- amorphous InGaZnO4 of low density (5.24 g/cm³), O atom (bonded to 1 In, 1 Ga and 1 Zn; 2.86 Å from the defect) at an O vacancy holding one H (charge -1; as H on metal; the missing O was bonded to 2 Ga and 1 Zn; nearest metals Ga at 1.7 Å, Ga at 1.8 Å, Zn at 3.1 Å, Zn at 3.3 Å and In at 3.4 Å): HSE06 on r2SCAN geometries (remark: such values missed their lab check; a learned potential made the glass; metals trap two of the electrons, and in HSE06 such forms are almost never as stable as charge +1) C_Q(¹⁷O) 5.22 MHz